Calculations on MgO24P6Sb2V4 (C2) with r2SCAN+U shifted to the HSE06 gap yield a refractive index at 589 nm (along b) of 1.84, a refractive index at 589 nm (at 11° from a) of 1.86 and a refractive index at 589 nm (at 44° from c) of 2.28.
Calculations on U(PO4)F (Pnma) with r2SCAN+U shifted to the HSE06 gap yield a refractive index at 589 nm (along a) of 1.76, a refractive index at 589 nm (along b) of 1.76 and a refractive index at 589 nm (along c) of 1.80.